PbBiFeTiO<sub>6</sub> in Imm2, orthorhombic by r²SCAN+U shifted to the HSE06 gap → optical absorption edge at 1 μm⁻¹ (direct transitions only) 3.60 eV, theoretical excess of the optical onset over the energy gap 0.81 eV, optical absorption edge at 10 μm⁻¹ (direct transitions only) 4.08 eV, α at 589 nm (direct transitions only) 0.00 per μm, ideal solar cell efficiency for a 0.5 μm thick absorber with direct absorption only 0.7 %
γ-CaP<sub>2</sub>O<sub>6</sub> in Cc, monoclinic by r²SCAN shifted to the HSE06 gap → optical absorption edge at 1 μm⁻¹ (direct transitions only) 8.24 eV, theoretical excess of the optical onset over the energy gap 0.58 eV, optical absorption edge at 10 μm⁻¹ (direct transitions only) 9.20 eV, α at 589 nm (direct transitions only) 0.00 per μm, ideal solar cell efficiency for a 0.5 μm thick absorber with direct absorption only 0.0 %
Ge<sub>2</sub>S<sub>3</sub>Br<sub>2</sub> in P-1, triclinic by r²SCAN+rVV10 shifted to the HSE06 gap → optical absorption edge at 1 μm⁻¹ (direct transitions only) 3.79 eV, theoretical excess of the optical onset over the energy gap 0.19 eV, optical absorption edge at 10 μm⁻¹ (direct transitions only) 4.48 eV, α at 589 nm (direct transitions only) 0.00 per μm, ideal solar cell efficiency for a 0.5 μm thick absorber with direct absorption only 0.3 %
Mg<sub>2</sub>SCl<sub>2</sub> in P-3m1, trigonal by r²SCAN+rVV10 shifted to the HSE06 gap → optical absorption edge at 1 μm⁻¹ (direct transitions only) 5.52 eV, theoretical excess of the optical onset over the energy gap 0.39 eV, optical absorption edge at 10 μm⁻¹ (direct transitions only) 5.98 eV, α at 589 nm (direct transitions only) 0.00 per μm, ideal solar cell efficiency for a 0.5 μm thick absorber with direct absorption only 0.0 %